compound & symmetry & functional & magnetization M [μB/atom] \\
\hline
IrV$_{6}$Si & Pm-3 & revTPSS & 0.00 \\
arsenic & Cmce & r2SCAN+rVV10 & 0.00 \\
CuThNTe & P4/nmm & r2SCAN & 0.00 \\
BTe & P-3m1 & r2SCAN+rVV10 & 0.00 \\